Calculated properties

compound & space group & system & functional & remark & result & experiment \\
\hline
chlorinated m-HfO2(-111), Cl areal density 9.2 × 10¹⁴ cm⁻² & - & ligand transfer Cl* + CH3COOH → CH3COO* + HCl, which hands CH3COO to a top Hf atom (originally bonded to 4 O and 3 Cl), 1.31 nm² surface cell & rev-vdW-DF2//r²SCAN+rVV10 & not checked against measurements; a far lower form of the product probably exists; includes the strain of a crowded layer & ΔE from separated reactants to adsorbed products, prior to desorption -0.19 eV & - \\
amorphous In-Zn oxide (In:Zn = 1:3) & - & Zn atom (bonded to 4 O; 2.74 Å from the defect) at interstitial H (charge +1; as a hydroxyl; nearest metals Zn at 2.1 Å, Zn at 2.4 Å, In at 2.6 Å, In at 2.7 Å and Zn at 2.7 Å) & HSE06 on r²SCAN geometries & such values missed their lab check; a learned potential made the glass; includes a lasting rearrangement of the glass & ⁶⁷Zn quadrupolar coupling constant C_Q 25.0 MHz & - \\
amorphous In-Ga-Zn-O (In:Ga:Zn = 2:2:1) & - & O atom (bonded to 3 Ga at 1.82 to 1.91 Å), quenched sample no. 5, free of defects & DFT (r2SCAN) & such values missed their lab check; a learned potential made the glass; the sign means little, as η is near 1 & ¹⁷O QCC (C_Q) -2.58 MHz; asymmetry parameter η of the electric field gradient tensor 0.94 & - \\
gas-phase ion-pair formation e⁻ + MgH(tBu) → Mg(tBu)⁺ + H⁻ + e⁻ & - & - & CCSD(T)//ωB97X-D3(BJ) & not checked against measurements & reaction threshold energy from thermochemistry at 0 K 8.32 eV & - \\
bare Ru(0001) slab & - & (benzene)(1,3-cyclohexadiene)ruthenium adsorbed on a full inhibitor layer of acetic acid (bound by AcOH → C2H3O2* + ½ H2; 7.6 per nm²), 1.57 nm² supercell & r²SCAN+rVV10 & not checked against measurements & E_ads of the molecule (negative = bound) -0.43 eV & - \\
alpha-quartz SiO2 & P3221 & B on Si's site next to Ge on Si's site, charge 0, spin 1/2, about C1 symmetry, nucleus: B with 3 O at 1.37 Å, part of the defect, 2.31 Å from the atom with the most spin & hybrid DFT (HSE06) & - & nuclear quadrupole coupling constant of ¹¹B 3.37 MHz; η_Q 0.08; N↑ − N↓ in the atom's Voronoi cell -0.003 electrons; PAW-sphere p spin population of the atom -0.001 electrons & - \\
the aqueous oxidation of the Ge-Si bond of Ge(SiH3)(OH)2-SiH3 (a cluster model of SiGe) by peracetic acid & - & 3 further explicit waters, etchant at 1 mol/L, an alternative to the lowest path found, multistep oxidation & PBE0-D3(BJ)/SMD//B3LYP-D4 & this method missed its lab check; ωB97M-V's barriers for Ge and SiGe are far above those from measured etch rates & Gibbs energy of activation at 25 °C taken as the largest increase from the reactants or any preceding minimum 73.5 kJ/mol & - \\
Mo_5 on clean MgO(100) & - & most stable structure located, not reacted with the substrate & rev-vdW-DF2 & the same calculation in r2SCAN+rVV10 missed its lab check; the program warned about an electronic state & cluster binding energy per atom vs. separated adatoms on the surface (positive = bound) 3.28 eV; E_(N−1) + E_1 − E_N (adsorbed clusters and isolated adatom) 4.14 eV; E_f/atom, referenced to the bulk metal 2.88 eV; E_b = (E_slab + n E_atom − E_cluster/slab)/n 3.88 eV; fragmentation energy into adsorbed clusters of 3 and 2 atoms 4.12 eV & - \\
gas-phase reaction Al(CH2CHCH2)I2 → AlHI2 + CH2CCH2 & - & - & ωB97M(2)//PBE0-D3(BJ) & not checked against measurements & enthalpy change for the reaction at 298 K 172.3 kJ/mol & - \\
gas-phase dissociation ZnEt2(OMe2)⁺ → ZnEt2 + Me2O⁺ & - & - & ωB97M-V//ωB97X-D3(BJ) & not checked against measurements & dissociation energy (T = 0 K) 2.65 eV & - \\
4H-silicon carbide & - & Be_Si, Si(h) site, total magnetization 1 μ_B (q = -1) and 0 μ_B (q = -2) & DD-r²SCAN & - & ε(-1/-2) − E_v 1.31 eV; E_c − ε(-1/-2) 2.19 eV & SiC (6H, P63mc): defect level above the valence band 0.6 eV (for Be, acceptor, second of two levels, p-type, Hall effect); SiC (phase not stated): defect level above the valence band 0.42 eV (for Be, Hall mobility, acceptor, one of two levels of double acceptor, simplified analysis, Hall measurements) \\
diamond cubic silicon & - & Al_Si-Ni_i complex, charge 0, spin 1/2, about Cs symmetry, nucleus: Ni with 5 Si at 2.31 to 2.38 Å and 1 Al at 2.36 Å, part of the defect and with the most spin & hybrid DFT (HSE06) & transition-metal guests' couplings missed their lab check; much of the isotropic part may be the PAW potential's error; the orbital term is left out, and may be large & nickel-61 hyperfine coupling tensor eigenvalue closest to zero 10.7 MHz; ⁶¹Ni principal hyperfine coupling constant of intermediate magnitude 12.9 MHz; largest-magnitude principal value of the ⁶¹Ni hyperfine tensor 153 MHz; core-polarisation contribution to a_iso(⁶¹Ni) 47.3 MHz & - \\